Computed values

1. Ba₄InTaO₈ (#65): r2SCAN E_f -2.95 eV per atom
2. BaSn₃O₄ (#190): HSE06 calculated E_g 2.56 eV
3. In3AlAs4 (P-43m): HSE06 calculated E_g^dir 1.03 eV
4. YFeSi3 (I4mm): r2SCAN mean formation energy of a set of vacancies 1.72 eV
5. Fe₆NiGaN₂ (111) surface (#225): r2SCAN surface energy σ 1.63 J/m^2
6. Sr₃Au₄Al₄ (#217): PBEsol mean atomic volume 23.1 Å³/atom
7. MgHgSi₂P₄ (#82): the study of doping limits (r²SCAN, against HSE06's band edges) n-type doping limit below the conduction band minimum 0.20 eV, VBM-referenced Fermi energy at the hole-doping limit 0.54 eV, lesser of the p-type doping limit above E_V and the n-type doping limit below E_C 0.20 eV
8. La₂Al₁₇ (011̄2) surface (#166): r2SCAN surface energy σ 0.91 J/m^2
9. Cd₄Te₃Se (#121): r²SCAN+rVV10 D_calc 5.74 g/cm3, energy above the lowest-energy combination of other phases 7 meV per atom, cohesive energy 2.50 eV per atom
10. Mg₃₂Si₁₅C (#229): r²SCANh E_f -0.16 eV per atom
11. CdZn4Te5 (P3m1), Ag on Cd's site: r²SCAN+rVV10, against HSE06's band edges defect emission peak energy 1.12 eV, classical capture barrier height in the configuration coordinate diagram 1.71 eV
12. In6MoO12 (R-3): r2SCAN static permittivity ε_s in the screened Coulomb potential of a point charge 62.2
13. V₅Al₄ (#139): r2SCAN shear elastic modulus 81 GPa, modulus of elasticity in tension 202 GPa
14. SrCo₂V₂O₈ (#110): r²SCAN+U maximum local moment m_max 2.58 Bohr magnetons, saturation magnetic polarisation J_s 0.00 T, ferromagnetic stabilization energy relative to the lowest competing magnetic order -14 meV per magnetic atom
15. KSrNb₂O₆ (#123): r2SCAN average surface energy γ_avg of the Wulff particle 1.13 J/m^2, flatness of the equilibrium crystal shape 1.108, Wulff shape elongation 1, sphericity of the Wulff shape 0.89, energy of formation of a 5 nm nanocrystal -2.861 eV per atom
16. sulvanite-type Cu₃TaTe₄: the study of doping limits (r²SCAN+rVV10, against HSE06's band edges) n-type doping limit below the conduction band minimum 0.24 eV, VBM-referenced Fermi energy at the hole-doping limit -0.29 eV